First-principles data

Q: What does SevenNet-0 (machine-learned potential) give for SbBN2 (P-3m1) (remark: doubtful: it includes the strain energy of another functional's geometry)?
A: The ΔHf is 0.4 eV per atom.